DFT results

compound  case  method  remark  initial-state oxygen 1s core-electron binding energy minus its mean value in the film without defects [eV]  O 1s BE shift (initial state only, same atom, defective minus pristine) [eV]
low-density amorphous InGaZnO4 (5.53 g/cm³)  O atom (bonded to 1 In, 2 Ga and 1 Zn; 2.29 Å from the defect) at interstitial H (charge -1; as a hydroxyl; nearest metals Zn at 2.5 Å, Ga at 2.6 Å, In at 2.7 Å, Zn at 2.8 Å and Ga at 3.0 Å)  DFT-r2SCAN  not checked against measurements; a learned potential made the glass; the structure isn't a minimum in HSE06; metals trap two of the electrons, and in HSE06 such forms are almost never as stable as charge +1; includes a lasting rearrangement of the glass; without the cell's charged background, about 0.2 eV higher per unit of positive charge; with the core hole its sign may differ  0.79  0.04